Computed values

Crystal, Symmetry, Case, Theory, Remark, Result, measured
Sc2InGaSe6, P-3m1, -, optB88-vdW, -, cell volume per atom 26.7 Å³ per atom, -
NaV₄Cr₃O₁₂, P1, -, PBE+U, -, magnetization M 0.75 μB per atom, -
Fe₃Ag, Pm3̄m, -, GGA-PBE, doubtful, average Fermi velocity 2.683 10⁵ m/s, -
ordered GaTe₀.₅Se₀.₅, P3m1, -, PBE+D3(BJ), -, harmonic mean of the directional hole effective masses 0.128 m0, -
CoAl, R3̄m, -, GGA-PBE, -, cell volume per atom 13.0 Å³ per atom, -
SnGeSc₄Se₄Te₄, -, atomically thin sheet, GGA-PBE, doubtful, ionization potential 4.93 eV, -
FeTe, F4̄3m, -, HSE06 hybrid DFT, not the ground state, magnetization M 1.73 μB per atom, -
Al₂S₃, R3̄c, -, PET-MAD-S 1.6 (machine-learned potential), without LO-TO splitting, highest-frequency Γ mode without LO–TO splitting 426 cm^-1, -
chalcopyrite MgSiN₂, I4̄2d, uniaxial strain ∥ [001]: -1.6%, r2SCAN meta-GGA, -, cell volume per atom 10.5 Å³ per atom, -
RhCo, R3̄m, -, GGA-PBEsol, -, DOS within ~0.4 eV of E_F 1.454 states/eV per atom; maximum spin magnetic moment on a single atom 1.734 Bohr magnetons, -
ordered SnS₀.₇₅Se₀.₂₅, C2/m, -, SevenNet-l3i5 (machine-learned potential), -, heat of formation -0.41 eV atom⁻¹, -
Zn2SeTe, P3m1, -, vdW-DF-C09, -, elastic stiffness coefficient c13 42.82 GPa; elastic stiffness coefficient c33 118.7 GPa; elastic stiffness coefficient c44 20.16 GPa; isotropic Poisson ratio (VRH) 0.341; longitudinal acoustic velocity (polycrystalline average) 4.148 km s⁻¹; transverse acoustic velocity v_T in polycrystalline form 2.036 km s⁻¹, -
In₂Al₃As₄Sb, R3m, uniaxial strain ∥ [112̄0]: +1.6%, GGA-PBEsol, -, average Poisson strain -0.431 %, -
GdB3O6, C2/c, -, PBE0, -, maximum spin magnetic moment on a single atom 6.848 Bohr magnetons, -
Pb3ZrTi2O9, Pmm2, +1% biaxial strain in the (001) plane, GGA-PBEsol, -, longest Ti bond length in the first coordination shell 2.028 Å; (001) out-of-plane strain -1.724 %, -
Ti, Im-3m, at 20 GPa, r2SCAN meta-GGA, -, DOS within ~0.2 eV of E_F 1.772 states/eV per atom; average Fermi velocity 3.583 10⁵ m/s, -
Mg₂SnSiN₄, Pc, -, GGA-PBE, -, electron effective mass 0.26 m0, -
Al₅InGa₂P₂As₆, Pm, -, HSE06@PBE, -, calculated lowest direct band-gap energy E_dir 1.926 eV, -
Be₄CuAl, F4̄3m, -4.5% (110) biaxial strain, revPBE, -, DOS within ~0.2 eV of E_F 0.149 states/eV per atom, -
rhombohedral perovskite AlLaO₃, -, with the lattice vectors of AlInO₃, GGA-PBE, -, harmonic mean of the directional hole effective masses 0.876 m0, -
WZ AlAs, -, -, LDA (VWN), -, calculated lowest direct band-gap energy E_dir 1.560 eV, AlAs (F-43m): smallest direct gap = 3.0 eV (300 K)
PtAuHg₂Ge₂, R3̄m, -, r2SCAN meta-GGA, -, calculated band gap E_g 0.00 eV, -
LiBSTe, Pmm2, -, GGA-PBEsol, -, heat of formation -0.34 eV atom⁻¹, -
HfV, Cmmm, with the lattice vectors of TaV, WC, -, magnetization M 0.00 μB per atom, -